Calculated properties

| Crystal | Symmetry | Case | Method | QTAIM charge of the Sr atom with the defect in the -1 charge state [e] |
|---|---|---|---|---|
| rhombohedral Sb2Te3 | R-3m | Sr on Sb's site | r²SCAN+rVV10 | 1.42 |